Compound	Space group	Case	Theory	Remark	Result
Fr4TlF5	I4	neutral F vacancy (5-fold site), 40-atom cell	LDA	-	total magnetic moment per cell 0.999 μB; max. atomic spin moment ms 0.159 μB
TaMoS3Se	Pmc2_1	two-dimensional structure, 1 monolayer	LDA	doubtful	E_vac − EF 6.16 eV
Sc5Co4Ga	P4/mmm	-	PBEsol	-	polycrystalline transverse sound velocity 3.083 km/s; elastic Debye temperature θD 412.8 K
(110)-oriented Y2CuGa surface	P4/mmm	slab thickness = 4.9 Å	r²SCAN+SOC	-	E_vac − EF 3.28 eV
(110)-oriented WTiO4 surface	Pmc2_1	slab thickness = 7.2 Å	LDA	-	electron affinity 4.92 eV
(100)-oriented RbMgAgTe2 surface	I-4m2	slab thickness = 6.7 Å	HSE06	-	surface energy per unit area 0.42 J m-2
Ti3Fe4P4	Immm	Mn on the Ti site (6-fold site), 1 of 9 replaced	PBEsol	-	substitution energy E_sub 2.51 eV
HfRhPtAl	I-4m2	Sc on the Hf site, 1 of 8 replaced	r²SCAN+SOC	doubtful: it includes the strain energy of another functional's geometry	substitution energy E_sub -0.37 eV
(001)-oriented Sr2Ag surface	C2/m	slab thickness = 15.0 Å	PET-OMat-S (machine-learned potential)	-	surface energy per unit area 0.30 J m-2
(110)-oriented monoclinic Pt3Si surface	-	slab thickness = 13.6 Å	HISS	-	E_vac − EF 5.56 eV
(10-10)-oriented ScZr3Ru4 surface	R-3m	slab thickness = 5.3 Å	vdW-DF-C09	doubtful: it includes the strain energy of another functional's geometry	surface energy per unit area 2.76 J m-2
Cr (chromium)	Im-3m	-	HISS	-	density of states within about 0.4 eV of the Fermi energy 0.361 states/eV per atom